DFT results

## the intermediate in the aqueous cleavage of the Ga-P bond of Ga(OH)2(H2O)-PH2 (a cluster model of GaP) by water, 1 further explicit water, in pure water, hydrolysis; at this point: with the bond whole and no new group other than water on the metal
B3LYP-D4/C-PCM results
Ga-P distance (bond to the leaving group): 2.451 Å

## fourth transition state in the aqueous oxidation of the Ga-P bond of Ga(OH)2(H2O)-PH2 (a cluster model of GaP) by Br2, 3 further explicit waters, etchant at 1 mol/L, multistep oxidation; at this point: Ga-P breaks
B3LYP-D4/C-PCM results
Ga-P distance (bond to the leaving group): 2.858 Å
magnitude of the imaginary frequency: 72 cm-1

## first transition structure for hydrolytic scission of the Ga-P bond of GaCl2(H2O)-PH2, a molecular model of GaP, in water, 3 further explicit waters, in pure water, hydrolysis; at this point: H transfer
B3LYP-D4/C-PCM results
Ga-P distance (bond to the leaving group): 2.360 Å
magnitude of the imaginary frequency: 1052 cm-1

## the second transition state in the aqueous cleavage of the Ga-P bond of Ga(OH)2(H2O)-PH2 (a cluster model of GaP) by water (helped by NH3), 3 further explicit waters, etchant at 1 mol/L, hydrolysis; at this point: Ga-P breaks and H transfer
B3LYP-D4/C-PCM results
Ga-P distance (bond to the leaving group): 3.003 Å
magnitude of the imaginary frequency: 49 cm-1

## first intermediate (IM1) of the aqueous GaCl2(H2O)-PH2 + HF reaction (Ga–P cleavage, GaP cluster model), 3 further explicit waters, etchant at 1 mol/L, a path on which the metal first binds the new group; at this point: with the bond whole and a new group other than water on the metal
B3LYP-D4/C-PCM results
Ga-P distance (bond to the leaving group): 2.335 Å
Ga-F distance (new bond): 1.878 Å
angle between the new bond and the bond to the leaving group: 111 degrees

## transition state in the aqueous cleavage of the Ga-P bond of GaCl2(H2O)-PH2 (a cluster model of GaP) by OH⁻, 3 further explicit waters, etchant at 1 mol/L, hydrolysis; at this point: Ga-O forms, Ga-P breaks and H transfer
B3LYP-D4/C-PCM results
Ga-P distance (bond to the leaving group): 3.187 Å
magnitude of the imaginary frequency: 156 cm-1
Ga-O distance (forming bond): 1.960 Å
angle between the forming bond and the bond to the leaving group: 71 degrees

## second transition state in the aqueous cleavage of the Ga-P bond of Ga(OH)2(H2O)-PH2 (a cluster model of GaP) by acid hydrolysis with H3O⁺, 6 further explicit waters, etchant at 1 mol/L, hydrolysis; at this point: Ga-P breaks
B3LYP-D4/C-PCM results
Ga-P distance (bond to the leaving group): 3.059 Å
magnitude of the imaginary frequency: 35 cm-1

## first intermediate (IM1) of the aqueous Ga(OH)2(H2O)-PH2 + HF reaction (Ga–P cleavage, GaP cluster model), no further explicit waters, etchant at 1 mol/L, a path on which the metal first binds the new group; at this point: with the bond whole and a new group other than water on the metal
B3LYP-D4/C-PCM results
Ga-P distance (bond to the leaving group): 2.324 Å
Ga-F distance (new bond): 1.837 Å
angle between the new bond and the bond to the leaving group: 116 degrees

## third transition state in the aqueous oxidation of the Ga-P bond of Ga(OH)2(H2O)-PH2 (a cluster model of GaP) by Br2, 3 further explicit waters, etchant at 1 mol/L, multistep oxidation; at this point: Ga-Br forms and P-Br breaks
B3LYP-D4/C-PCM results
remark: the vibrations don't confirm a saddle
Ga-P distance (bond to the leaving group): 2.418 Å
magnitude of the imaginary frequency: 23 cm-1
Ga-Br distance (forming bond): 3.088 Å
angle between the forming bond and the bond to the leaving group: 60 degrees

## the first transition state in the aqueous cleavage of the Ga-P bond of GaCl2(H2O)-PH2 (a cluster model of GaP) by acid hydrolysis with H3O⁺, 3 further explicit waters, etchant at 1 mol/L, hydrolysis; at this point: H transfer
B3LYP-D4/C-PCM results
Ga-P distance (bond to the leaving group): 2.351 Å
magnitude of the imaginary frequency: 1056 cm-1

## TS3 structure on the Ga–P cleavage pathway of Ga(OH)2(H2O)-PH2 (a molecular model of GaP) reacting with HF in water, 4 further explicit waters, etchant at 1 mol/L, a path on which the metal first binds the new group; at this point: Ga-P breaks
B3LYP-D4/C-PCM results
Ga-P distance (bond to the leaving group): 3.055 Å
magnitude of the imaginary frequency: 50 cm-1

## third transition state in the aqueous oxidation of the Ga-P bond of Ga(OH)2(H2O)-PH2 (a cluster model of GaP) by H2O2 with H3O⁺, 3 further explicit waters, etchant at 1 mol/L, its parts already together, multistep oxidation; at this point: Ga-O forms
B3LYP-D4/C-PCM results
Ga-P distance (bond to the leaving group): 2.354 Å
magnitude of the imaginary frequency: 50 cm-1
Ga-O distance (forming bond): 2.731 Å
angle between the forming bond and the bond to the leaving group: 74 degrees